First-principles data

According to hybrid DFT (HSE06), Zn substituting for Pd (5-fold site) in Ca2Pd3AgSb4 [C222] (1 in 9) has a N(E) within ~0.4 eV of EF of 0.319 states/eV per atom.

According to TM, Ce3CoAlS7 (cerium cobalt aluminum sulfide) [P6_3, #173] (remark: doubtful) has a N(E) within ~0.4 eV of EF of 0.793 states/eV per atom and a maximum local spin moment of 1.747 μB.

At the DFT (PBEsol) level, a neutral Rh-on-Zn antisite (Rh_Zn) (site 2 of 2) in Rh-Cu-Zn compound Rh4CuZn3 [I4/mmm, #139] (32-atom cell) shows a N(E) within ~0.4 eV of EF of 1.087 states/eV per atom.

At the DFT (r2SCAN) level, a neutral Ga self-interstitial (Ga_i) in Ca-Zn-Ga compound Ca2Zn7Ga [P-4m2, #115] (30-atom cell) shows a N(E) within ~0.4 eV of EF of 0.371 states/eV per atom.

According to hybrid DFT (HSE06), the Zr-V-Al compound Zr2V3Al [R-3m, #166] has a N(E) within ~0.4 eV of EF of 1.156 states/eV per atom.

According to r2SCAN+SOC, a neutral Cu-on-Zn antisite (Cu_Zn) in Hf-Cu-Zn compound Hf3Cu2Zn3 [P-62m, #189] (24-atom cell) has a N(E) within ~0.4 eV of EF of 0.714 states/eV per atom.

At the r2SCAN+D3(BJ)+SOC level, Sc2AsSb [P6_3/mmc, #194] (remark: doubtful) shows a N(E) within ~0.4 eV of EF of 0.202 states/eV per atom.

According to SOGGA, Mn replacing Ti (Mn_Ti) in TiS (titanium sulfide) [P-6m2, #187] (1 in 18) has a N(E) within ~0.4 eV of EF of 0.383 states/eV per atom, a spin polarization around the Fermi energy of 13.25 %, a net magnetic moment of the simulation cell (spin only) of 2.747 μB and a maximum local spin moment of 3.224 μB.

According to hybrid DFT (HSE06), vanadium replacing W (site 3 of 4) in Cr3W4CN6 [P3m1, #156] (25% V) has a N(E) within ~0.4 eV of EF of 0.469 states/eV per atom.

At the AM05 level, YMnC2 [P63/mmc] shows a N(E) within ~0.4 eV of EF of 0.465 states/eV per atom, a spin polarization around the Fermi energy of 8.80 % and a maximum local spin moment of 2.220 μB.

At the hybrid DFT (HSE06) level, Cd replacing Pd (Cd_Pd) (next to 7 Au, 3 Cu and 2 Pd) in Pd-Au-Cu compound Pd2Au2Cu [C2/m, #12] (8.33% Cd) shows a N(E) within ~0.4 eV of EF of 0.264 states/eV per atom.

According to DFT (PBEsol), Sr2Rh4CuSb3 (strontium rhodium copper antimonide) [C222, #21] has a N(E) within ~0.4 eV of EF of 0.611 states/eV per atom.

According to DFT (PBEsol), TiPd6Bi [P4/mmm] has a N(E) within ~0.4 eV of EF of 0.523 states/eV per atom.

According to r2SCAN+SOC, Ba3Cu3Si2 (barium copper silicide) [R-3m, #166] has a N(E) within ~0.4 eV of EF of 0.376 states/eV per atom.

At the DFT (r2SCAN) level, Co replacing Fe (Co_Fe) in TiFeO4 (titanium iron oxide) [I-4m2, #119] (1 in 5) shows a N(E) within ~0.4 eV of EF of 0.150 states/eV per atom, a spin polarization around the Fermi energy of 66.23 %, a net magnetic moment of the simulation cell (spin only) of 15 μB and a maximum local spin moment of 3.211 μB.

At the r2SCAN+rVV10 level, Pt replacing Fe (Pt_Fe) in D019 Fe3Ga [P6_3/mmc, #194] (8.33% Pt) shows a N(E) within ~0.4 eV of EF of 0.564 states/eV per atom, a spin polarization around the Fermi energy of -41.71 %, a net magnetic moment of the simulation cell (spin only) of 28.09 μB and a maximum local spin moment of 2.773 μB.

At the r2SCAN+SOC level, Ca9In4N (calcium indium nitride) [P-1, #2] shows a N(E) within ~0.4 eV of EF of 0.634 states/eV per atom.

At the DFT (PBEsol) level, Ti3CoIr2Rh3Al3 [Imm2, #44] shows a N(E) within ~0.4 eV of EF of 0.430 states/eV per atom, a Voigt–Reuss–Hill shear modulus of 105.2 GPa, a polycrystalline Young's modulus (Hill) of 272.9 GPa, a max. Γ phonon freq. (computed cell) of 355.0 cm-1, an enthalpy of mixing ΔH_mix from the I-4m2 end members TiIrRhAl and TiCoRhAl of 4.908 meV per atom and a polycrystalline Poisson's ratio ν (Hill average) of 0.297.

According to DFT (r2SCAN), the neutral Ti vacancy (V_Ti) in Sc-Ti-Pd compound ScTiPd2 [P4/mmm, #123] (32-atom cell) has a N(E) within ~0.4 eV of EF of 0.950 states/eV per atom.

At the DFT (PBEsol) level, C49 ZrSi2 shows a N(E) within ~0.4 eV of EF of 0.249 states/eV per atom.

According to optB88-vdW, Zn replacing Ta (Zn_Ta) (site 2 of 2) in 4Hb-TaS2 (1 in 12) has a N(E) within ~0.4 eV of EF of 0.492 states/eV per atom.

According to optB86b-vdW, Hf replacing Zr (Hf_Zr) in ZrNb2CN2 [P-3m1, #164] (1 in 4) has a N(E) within ~0.4 eV of EF of 0.389 states/eV per atom.

At the DFT (PBEsol) level, a neutral Nb-on-W antisite (Nb_W) in Nb-W-Al compound Nb6WAl [Pm-3, #200] (32-atom cell) shows a N(E) within ~0.4 eV of EF of 0.858 states/eV per atom.

At the HISS level, ThOsSi3 (thorium osmium silicide) [I4mm, #107] shows a N(E) within ~0.4 eV of EF of 0.252 states/eV per atom.

According to optB88-vdW, Au4SnSiSb2 [Imma, #74] has a N(E) within ~0.4 eV of EF of 0.407 states/eV per atom.

According to rMS-RPBEl, YPd5Si (yttrium palladium silicide) [P4/mmm, #123] has a N(E) within ~0.4 eV of EF of 0.178 states/eV per atom.

At the DFT (r2SCAN) level, the Pd-Ag compound Pd3Ag8 [C2/m, #12] shows a N(E) within ~0.4 eV of EF of 0.247 states/eV per atom.

At the DFT (PBEsol) level, a neutral Sb-on-In antisite (next to 1 Sb and 5 Se) in In3SbSe2 [I4/mmm] (30-atom cell) shows a N(E) within ~0.4 eV of EF of 0.323 states/eV per atom.

At the DFT (PBEsol) level, the Mg-Cu compound MgCu5 [F-43m, #216] shows a N(E) within ~0.4 eV of EF of 0.336 states/eV per atom.

According to DFT (PBEsol), Ta2Nb3Mo [Amm2] has a N(E) within ~0.4 eV of EF of 1.161 states/eV per atom and an enthalpy of mixing ΔH_mix from the Cmmm end members Nb5Mo and Ta5Mo of 1.788 meV per atom.

At the DFT (LDA) level, the Sr-Cu-Ag-Zn compound Sr3Cu2AgZn3 [P-62c, #190] shows a N(E) within ~0.4 eV of EF of 0.593 states/eV per atom.

According to TASK, Ag replacing Al (Ag_Al) (11-fold site) in Cu-Al compound Cu2Al3 [P-3m1, #164] (1 in 18) has a N(E) within ~0.4 eV of EF of 0.212 states/eV per atom.